{"formula": "ScBN2", "sg": "P-6m2, No. 187", "case": "cell parameters taken from AlBN2", "xc": "DFT (LDA)", "density of states within about 0.2 eV of the Fermi level [states/eV per atom]": 0.402, "mean Fermi velocity [10⁵ m/s]": 2.586}
{"formula": "SnSiO4", "sg": "Cmmm, No. 65", "case": "(010) in-plane biaxial strain of -1.5%", "xc": "PBE0@PBE", "calculated smallest direct gap [eV]": 5.171}